Computed values

Crystal & Case & Functional & Remark & Result \\
\hline
wurtzite Al0.67Sc0.33N with La on 16.7% of the cation sites & (0001) film at -2% biaxial strain, one quasi-random Al24Sc16La8N48 cell, single domain & DFT-LDA & not checked against measurements & elastic constant C11 205 GPa; elastic constant C12 134 GPa; elastic constant C13 120 GPa; elastic constant C33 207 GPa; elastic constant C44 58 GPa \\
Pca2₁ Hf₀.₅Zr₀.₅O₂ with Lu on 6.25% and Ta on 6.25% of the cation sites & 0 GPa, Hf₁₄Zr₁₄Lu₂Ta₂O₆₄ quasirandom supercell, single configuration, single domain, 1-axis on the long axis, 3-axis on the polarization vector as defined from cubic fluorite & HSE & not checked against measurements & elastic constant C11 355 GPa; elastic constant C22 407 GPa; elastic constant C33 398 GPa; elastic constant C23 130 GPa; elastic constant C13 102 GPa; elastic constant C12 136 GPa \\
aluminum- and gallium-doped Pca2_1 ZrO₂ with the two dopants on 6.25% and 6.25% of the cation sites respectively and 3.12% of the O sites vacant for charge compensation & 0 GPa, Zr₂₈Al₂Ga₂O₆₂ quasirandom supercell, single configuration, single domain, 1-axis on the long axis, 3-axis on the polarization vector as defined from cubic fluorite & r²SCAN & not checked against measurements; the polar phase is strongly distorted & elastic constant C11 278 GPa; elastic constant C22 360 GPa; elastic constant C33 359 GPa; elastic constant C23 126 GPa; elastic constant C13 84 GPa; elastic constant C12 111 GPa \\
aluminum- and gadolinium-doped Pca2_1 ZrO₂ with the two dopants on 3.12% and 3.12% of the cation sites respectively and 1.56% of the O sites vacant for charge compensation & 0 GPa, Zr₃₀AlGdO₆₃ quasirandom supercell, single configuration, single domain, 1-axis on the long axis, 3-axis on the polarization vector as defined from cubic fluorite & GGA-PBEsol & not checked against measurements & elastic constant C11 322 GPa; elastic constant C22 362 GPa; elastic constant C33 358 GPa; elastic constant C23 124 GPa; elastic constant C13 102 GPa; elastic constant C12 131 GPa \\
Sc-doped wurtzite AlN with Sc on 25% of cation sites & (0001) monodomain film, in-plane biaxial strain +1%, a single quasi-random Al₃₆Sc₁₂N₄₈ configuration & r²SCAN & not checked against measurements & elastic constant C11 320 GPa; elastic constant C12 137 GPa; elastic constant C13 125 GPa; elastic constant C33 226 GPa; elastic constant C44 113 GPa \\
wurtzite GaN with Sc on 41.7% of the cation sites & (0001) film at 0% biaxial strain, one quasi-random Ga28Sc20N48 cell, single domain & DFT-LDA & not checked against measurements & elastic constant C11 278 GPa; elastic constant C12 149 GPa; elastic constant C13 135 GPa; elastic constant C33 196 GPa; elastic constant C44 74 GPa \\
wurtzite GaN with Ca on 25% of the cation sites and Ti on 25% of the cation sites & stress-free, one quasi-random Ga24Ca12Ti12N48 cell, single domain & HSE & not checked against measurements & elastic constant C11 234 GPa; elastic constant C12 123 GPa; elastic constant C13 109 GPa; elastic constant C33 199 GPa; elastic constant C44 67 GPa \\
wurtzite GaN with Be on 25% of the cation sites and Sn on 25% of the cation sites & stress-free, one quasi-random Ga24Be12Sn12N48 cell, single domain & GGA-PBEsol & not checked against measurements & elastic constant C11 292 GPa; elastic constant C12 105 GPa; elastic constant C13 95 GPa; elastic constant C33 322 GPa; elastic constant C44 83 GPa \\
Al₀.₇₅Sc₀.₂₅N (wurtzite), Ca content 4.17% and Zr content 4.17% of cation sites & stress-free, Al₃₂Sc₁₂Zr₂Ca₂N₄₈ SQS supercell, one configuration, monodomain & r²SCAN & not checked against measurements & elastic constant C11 297 GPa; elastic constant C12 144 GPa; elastic constant C13 126 GPa; elastic constant C33 228 GPa; elastic constant C44 96 GPa \\
wurtzite GaN with Sc on 25% of the cation sites & (0001) film at +2% biaxial strain, one quasi-random Ga36Sc12N48 cell, single domain & DFT-LDA & not checked against measurements & elastic constant C11 283 GPa; elastic constant C12 127 GPa; elastic constant C13 116 GPa; elastic constant C33 225 GPa; elastic constant C44 87 GPa \\
Nb/N co-substituted polar orthorhombic ZrO₂, Nb at 3.12% of the cation sublattice and N at 1.56% of the anion sublattice & 0 GPa, Zr₃₁NbO₆₃N quasirandom supercell, single configuration, single domain, 1-axis on the long axis, 3-axis on the polarization vector as defined from cubic fluorite & HSE & not checked against measurements & elastic constant C11 343 GPa; elastic constant C22 402 GPa; elastic constant C33 399 GPa; elastic constant C23 130 GPa; elastic constant C13 97 GPa; elastic constant C12 128 GPa \\
aluminum- and titanium-doped Pca2_1 HfO₂ with the two dopants on 6.25% and 3.12% of the cation sites respectively and 1.56% of the O sites vacant for charge compensation & 0 GPa, Hf₂₉Al₂TiO₆₃ quasirandom supercell, single configuration, single domain, 1-axis on the long axis, 3-axis on the polarization vector as defined from cubic fluorite & HSE & not checked against measurements & elastic constant C11 274 GPa; elastic constant C22 397 GPa; elastic constant C33 403 GPa; elastic constant C23 131 GPa; elastic constant C13 77 GPa; elastic constant C12 113 GPa \\